Simulation summary

PET-OMat-S (machine-learned potential) predicts that LaAgPb (P63mc) has a ΔEf of -0.51 eV/atom.
DFT-r2SCAN predicts that La3ZnIn2 (P-3m1, no. 164) has a ΔEf of -0.53 eV/atom.
MACE-MPA-0 (machine-learned potential) gives orthorhombic FeSi2 a ΔEf of -0.43 eV/atom. Measurements on it find a formation enthalpy of -18.6 kcal/mol (298 K).
SevenNet-0 (machine-learned potential) predicts that Mg6Zn2Se5STe2 (Fmm2, no. 42) has a ΔEf of -1.06 eV/atom.
MS-B86bl predicts that FeCoPtNi (I-4m2, no. 119) (remark: doubtful: it includes the strain energy of another functional's geometry) has a ΔEf of -0.19 eV/atom.
PET-OMAD-S (machine-learned potential) gives Hf3Ti2In (Cmmm) a ΔEf of -0.10 eV/atom.
DFT (LDA) predicts that Ti4Ta4W3 (C2/m, no. 12) (remark: doubtful: it includes the strain energy of another functional's geometry) has a ΔEf of -0.01 eV/atom.
DFT-HSE06 gives BeHg4Te5 (Cm, no. 8) a ΔEf of -0.29 eV/atom.
DFT-PBEsol predicts that UWB4 (Cmmm) has a ΔEf of -0.51 eV/atom.
DFT-PBEsol predicts that Ag3Sn (I4/mmm, no. 139) has a ΔEf of -0.03 eV/atom. Experiment gives Ag3Sn (ε, Pmmn) a formation enthalpy of -16.7 kJ/mol (298 K, nominal composition Ag0.744Sn0.256, tin solution calorimetry).
DFT-HSE06 predicts that Ni6Cu2SnPb11 (Pm, no. 6) has a ΔEf of 0.06 eV/atom.
r2SCAN+SOC predicts that SrAg2Al2 (I4/mmm, no. 139) (remark: doubtful: it includes the strain energy of another functional's geometry) has a ΔEf of -0.25 eV/atom.
LAK gives Mg2YCu9 (R-3m, no. 166) (remark: doubtful: it includes the strain energy of another functional's geometry) a ΔEf of -0.12 eV/atom.
DFT-PBEsol gives Hf3Zn2 (P4/mmm, no. 123) a ΔEf of -0.17 eV/atom.
DFT-PBEsol predicts that ordered Cs1.5Na1.5As (R-3m, no. 166) has a ΔEf of -0.32 eV/atom.
DFT-r2SCAN gives In2GaAsSb2 (I-4m2, no. 119) a ΔEf of -0.27 eV/atom.